DFT results

According to r2SCAN, ZnGa2SnN4 [Pmm2] has an atomic volume of 12.5 Å^3/atom.
At the HSE06 level, the Ba-Pt-Ni compound BaPt3Ni2 [P6/mmm, #191] shows an atomic volume of 17.4 Å^3/atom.
According to r2SCAN, Sc2SeS [P63/mmc, #194] has an atomic volume of 18.9 Å^3/atom.
According to PBEsol, the W-Mo-Pt-Al compound WMoPt2Al4 [Pmmm, #47] has an atomic volume of 14.8 Å^3/atom.
At the r2SCAN level, SrCaPb2TeSe3 [Pm] shows an atomic volume of 30.8 Å^3/atom.
At the PET-MAD-S 1.6 (machine-learned potential) level, AlBN2 [R3m, #160] (at 6 GPa) shows an atomic volume of 8.0 Å^3/atom.
At the PET-OMat-S (machine-learned potential) level, sodium lithium lanthanum antimonide (NaLi2LaSb2) [P-3m1, #164] shows an atomic volume of 24.8 Å^3/atom.
According to HSE06, the Ru-Rh-Ga compound RuRh3Ga4 [P4/mmm, #123] has an atomic volume of 13.4 Å^3/atom.